First-principles data

When the Pb$_\text{In}$ defect in cubic In$_{2}$Sc$_{6}$O (No. 225) (1 out of 8) is calculated with HSE06, the density of states within about 0.4 eV of the Fermi level is 0.861 states/eV per atom.